Calculated properties

| Formula | Space group | Functional | Result |
|---|---|---|---|
| Zn₂SbBr | #122 | r2SCAN+rVV10 | zz component of the Zn electric-field-gradient tensor in its principal axis system -11.6 ×10²¹ V/m²; asymmetry parameter η of the Zn EFG tensor 0.25; magnitude of the Zn quadrupole coupling constant 34.3 MHz; maximum zinc nuclear quadrupole resonance (NQR) frequency 10.2 MHz; zz component of the Sb electric-field-gradient tensor in its principal axis system -1.01 ×10²¹ V/m²; asymmetry parameter η of the Sb EFG tensor 0.00 |
| trirutile MgSb₂O₆ | - | r2SCAN meta-GGA | zz component of the Mg electric-field-gradient tensor in its principal axis system 0.66 ×10²¹ V/m²; asymmetry parameter η of the Mg EFG tensor 0.02; magnitude of the Mg quadrupole coupling constant 3.19 MHz; maximum magnesium nuclear quadrupole resonance (NQR) frequency 0.958 MHz; zz component of the Sb electric-field-gradient tensor in its principal axis system -4.38 ×10²¹ V/m²; asymmetry parameter η of the Sb EFG tensor 0.19 |